Computed values

Sb2SeTe2, two-dimensional (2D) nanosheet / PBEsol+SOC (remark: doubtful) / CBM depth below vacuum 4.83 eV
GeSnSe4, sheet, +1.6% biaxial strain in its plane / DFT-HSE06 / CBM depth below vacuum 5.35 eV